We ran HSE06@PBE on ordered AlSe0.625S0.375 (space group P3m1) and found that its calculated bandgap is 1.9 eV.

When Zn7S4Se3 (space group R3m) (+1.2% biaxial strain in the (0001) plane) is calculated with Stillinger-Weber (force field), the E_strained − E_unstrained is 2.491 meV atom⁻¹ and the average in-plane stress (tensile positive) is 1.571 GPa.